DFT results

low-density a-InGaZnO4 (ρ = 5.24 g/cm³), O atom (bonded to 2 In and 1 Ga at 1.82 to 2.14 Å), pristine structure from quench run 3
functional: r2SCAN with semicore states
remark: such values missed their lab check; a learned potential made the glass
NQCC C_Q for ¹⁷O: 4.85 MHz